Calculated properties

SiOCH(CH₃)₂ adsorbate on a Si/Ti-terminated (131) slab of C54-type TiSi₂ (bulk axes a < b < c)
functional: optB88-vdW//rev-vdW-DF2
remark: the same calculation in rev-vdW-DF2 missed its lab check
ΔEf [CH₄(g)/H₂O(g)/SiH₄(g)/H₂(g) reference]: -0.24 eV